compound; symmetry; system; theory; strain energy Es [meV/atom]; mean in-plane stress (negative in compression) [GPa]
Cu2CdTiS4; #121; -0.75% biaxial strain in the (110) plane; PBEsol; 0.732; -0.803